Calculations on Cr2ZrTiN4 (#25) (+1.5% uniaxial strain along [010]) with MACE-MPA-0 (machine-learned potential) yield an energy relative to the unstrained structure of 2.055 meV atom⁻¹ and a uniaxial normal stress (compression negative) of 4.388 GPa. Calculations on Cd3Se2Te (#36) (-3.6% uniaxial strain along [100], other dimensions held) with r²SCAN yield an energy relative to the unstrained structure of 8.735 meV atom⁻¹ and a uniaxial normal stress (compression negative) of -2.574 GPa. With MACE-MPA-0 (machine-learned potential), we obtain for Si3CO8 (C2) (+1.5% biaxial strain in the (001) plane) an energy relative to the unstrained structure of 1.755 meV atom⁻¹ and a half-trace of the in-plane stress tensor (compression negative) of 1.489 GPa. With GGA-PBE, we obtain for BaYbPBr (R3m) (-3.6% uniaxial strain along [0001], other dimensions held) (remark: 4f levels left out) an energy relative to the unstrained structure of 6.541 meV atom⁻¹ and a uniaxial normal stress (compression negative) of -1.816 GPa. Calculations on Sn3SiO8 (#71) (+2.25% biaxial strain in the (001) plane) with MACE-MPA-0 (machine-learned potential) yield an energy relative to the unstrained structure of 15.38 meV atom⁻¹ and a half-trace of the in-plane stress tensor (compression negative) of 9.233 GPa. Calculations on CaF2 (#136) (+1.2% biaxial strain in the (001) plane) with PET-MAD-S 1.6+D3(BJ) (machine-learned potential) yield an energy relative to the unstrained structure of 1.534 meV atom⁻¹ and a half-trace of the in-plane stress tensor (compression negative) of 1.244 GPa. With SevenNet-l3i5 (machine-learned potential), we obtain for NbMo7N8 (#156) (-2% uniaxial strain along [0001]) an energy relative to the unstrained structure of 5.270 meV atom⁻¹ and a uniaxial normal stress (compression negative) of -7.799 GPa. Calculations on ZrO2 (#137) (+3.6% uniaxial strain along [110], other dimensions held) with GGA-PBEsol yield an energy relative to the unstrained structure of 19.19 meV atom⁻¹ and a uniaxial normal stress (compression negative) of 15.53 GPa. With GFN1-xTB (tight binding), we obtain for In3AlN4 (Pm) (+2% uniaxial strain along [100], other dimensions held) an energy relative to the unstrained structure of 2.715 meV atom⁻¹ and a uniaxial normal stress (compression negative) of 2.694 GPa. Calculations on Mo2SSe2Te (#156) (+1.5% biaxial strain in the (0001) plane) with PBE+D3(BJ) yield an energy relative to the unstrained structure of 5.661 meV atom⁻¹ and a half-trace of the in-plane stress tensor (compression negative) of 3.073 GPa. Calculations on Ag2ZnSnS4 (I-42m) (+2.4% biaxial strain in the (100) plane) with GGA-PBEsol yield an energy relative to the unstrained structure of 4.017 meV atom⁻¹ and a half-trace of the in-plane stress tensor (compression negative) of 1.216 GPa. Calculations on GaAlO3 (#8) (+0.8% uniaxial strain along [001]) with GGA-PBEsol yield an energy relative to the unstrained structure of 0.500 meV atom⁻¹ and a uniaxial normal stress (compression negative) of 1.927 GPa. With PET-OMAD-S+D3(BJ) (machine-learned potential), we obtain for Na6AsPS4Se4 (P1) (-0.5% biaxial strain in the (001) plane) an energy relative to the unstrained structure of 0.158 meV atom⁻¹ and a half-trace of the in-plane stress tensor (compression negative) of -0.256 GPa. With GGA-PBE, we obtain for InGaAl4Sb6 (#156) (+1.6% biaxial strain in the (0001) plane) an energy relative to the unstrained structure of 4.836 meV atom⁻¹ and a half-trace of the in-plane stress tensor (compression negative) of 1.541 GPa. Calculations on Mn3PtN (P-4m2) (-1.2% biaxial strain in the (001) plane) with PET-OMat-S (machine-learned potential) (remark: doubtful) yield an energy relative to the unstrained structure of 2.592 meV atom⁻¹ and a half-trace of the in-plane stress tensor (compression negative) of -2.517 GPa. Calculations on Pt4Pd (#166) (+1.6% biaxial strain in the (0001) plane, other dimensions held) with EAM (force field) yield an energy relative to the unstrained structure of 13.55 meV atom⁻¹ and a half-trace of the in-plane stress tensor (compression negative) of 8.527 GPa. With SevenNet-l3i5 (machine-learned potential), we obtain for Si5C3Ge2 (#119) (-0.8% biaxial strain in the (001) plane) (remark: doubtful: it relaxed to a cell whose proportions differ from the given one's by over 8%) an energy relative to the unstrained structure of 0.621 meV atom⁻¹ and a half-trace of the in-plane stress tensor (compression negative) of -0.866 GPa. Calculations on Sn2WMoS8 (#25) (-4.5% biaxial strain in the (100) plane) with LDA (remark: doubtful: it includes the strain energy of another functional's geometry) yield an energy relative to the unstrained structure of -12.82 meV atom⁻¹. With rigid-ion Morse (force field), we obtain for ZrTiO4 (#65) (+1.5% uniaxial strain along [001]) an energy relative to the unstrained structure of 2.698 meV atom⁻¹ and a uniaxial normal stress (compression negative) of 4.944 GPa. With SevenNet-l3i5 (machine-learned potential), we obtain for Ge3Si3N8 (#5) (+1% biaxial strain in the (010) plane) an energy relative to the unstrained structure of 1.998 meV atom⁻¹ and a half-trace of the in-plane stress tensor (compression negative) of 3.009 GPa. With PET-OMAD-S+D3(BJ) (machine-learned potential), we obtain for AgAlSSe (R3m) (-1.5% biaxial strain in the (0001) plane) an energy relative to the unstrained structure of 2.218 meV atom⁻¹ and a half-trace of the in-plane stress tensor (compression negative) of -1.082 GPa. Calculations on Cu2CdHfO4 (#12) (+3% biaxial strain in the (001) plane) with GGA-PBE (remark: doubtful) yield an energy relative to the unstrained structure of 16.32 meV atom⁻¹. Calculations on YHf2Zr (Pmm2) (+2.4% uniaxial strain along [001]) with PET-MAD-S 1.6 (machine-learned potential) yield an energy relative to the unstrained structure of 4.940 meV atom⁻¹ and a uniaxial normal stress (compression negative) of 2.556 GPa. With SevenNet-0 (machine-learned potential), we obtain for Si-XII (+1% biaxial strain in the (0001) plane, other dimensions held) an energy relative to the unstrained structure of 1.576 meV atom⁻¹ and a half-trace of the in-plane stress tensor (compression negative) of 1.355 GPa.